Calculated properties

Formula; Space group; Case; Functional; Remark; Substitution energy E_sub [eV]
trititanium aluminide (Ti3Al); P6_3/mmc; W at the Al position (W(Al)), substituted fraction x = 1/6; rSCAN; doubtful: it includes the strain energy of another functional's geometry; 2.11